Computed values

Compound & Space group & Case & Method & Remark & Formation energy [eV] \\
\hline
Ga2Al2P3As & Cmm2 & neutral Al-on-As antisite, 32-atom cell, from the pure elements & r²SCAN & - & 3.84 \\
magnesium lutetium aluminum oxide (MgLuAlO4) & #160 & V_O× (next to 1 Al), supercell size: 28 atoms, reference: pure elements & SevenNet-0+D3(BJ) (machine-learned potential) & - & 7.63 \\
Al3P2As & #115 & V_Al× (site 2 of 4), supercell size: 48 atoms, reference: pure elements & GGA-PBEsol & doubtful: the cell, or its vacuum, may be too small for this result & 4.15 \\
bismuth arsenide (Bi4As3) & #166 & V_Bi× (6-fold site), 28-site supercell, μ_Bi at the Bi-rich limit & r²SCAN & - & 0.14 \\
Sn2Si6C7Ge & Cm & neutral C vacancy (site 4 of 7), 32-atom cell, from the pure elements & HSE & doubtful: it includes the strain energy of another functional's geometry & 1.00 \\
Ti-V-W compound Ti2V2W3 & #166 & neutral vanadium-on-W antisite (8-fold site), supercell size: 28 atoms, reference: pure elements & GGA-PBEsol & - & 0.26 \\
Sc4GeAsTe2 & P2/m & neutral Sc vacancy (next to 2 As, 1 Ge and 3 Te), 32-atom cell, from the pure elements & LDA & doubtful: it includes the strain energy of another functional's geometry & 3.16 \\
TaCuAl2 & P4/mmm & neutral Al-on-Cu antisite, 32-atom cell, from the pure elements & r²SCAN & - & 0.12 \\
WMo3Ge5Si3 & P4mm & neutral Ge-on-Si antisite (next to 1 Ge, 1 Mo, 4 Si and 4 W), 48-atom cell, from the pure elements & r²SCAN & - & 0.69 \\
Ca-Au-Ag compound Ca6AuAg & #139 & V_Ca× (13-fold site), supercell size: 32 atoms, reference: pure elements & GGA-PBEsol & doubtful: it relaxed to a cell whose proportions differ from the given one's by over 8% & 1.45 \\
Pd-Cu compound Pd7Cu3 & #12 & V_Pd× (site 1 of 4), 30-site supercell, μ_Pd at the Pd-rich limit & r²SCAN+D3(BJ) & - & 1.45 \\
Sc-Pd-Cu compound Sc3PdCu8 & #156 & V_Sc× (next to 12 Cu, 1 Pd and 3 Sc), supercell size: 36 atoms, reference: pure elements & GGA-PBEsol & - & 2.57 \\